Calculated properties

crystal  system  theory  remark  preferred charge state with E<sub>F</sub> at the top of the valence band of monoclinic HfO<sub>2</sub> [e]  most stable charge state with the Fermi level at the conduction-band minimum of monoclinic HfO<sub>2</sub> [e]
an O vacancy with Mg in place of Hf beside it near the interface of monoclinic HfO2(001) on amorphous SiO2  0.2 Å into the monoclinic HfO2 from interface 1  HSE06  one site in one model; shallow levels aren't counted; the defect moves or rebonds away from this site; a nearby site is lower; a lower state of another sort isn't counted  2  -2